Calculated properties

1. ordered CuGaTe0.5Se1.5 (C2): AMSET without the carriers' screening of phonons (r2SCAN's bands fitted to HSE06's, with spin-orbit coupling) μ_n from AMSET at 600 K and 10¹⁹ electrons/cm³ 274 cm²/Vs